Calculated properties

ordered Mg0.5Zn0.5Te in I-42d, No. 122 by HSEsol → calculated energy gap 2.72 eV
LiBaP7 in P-1 by hybrid DFT (HSE06) → calculated energy gap 2.64 eV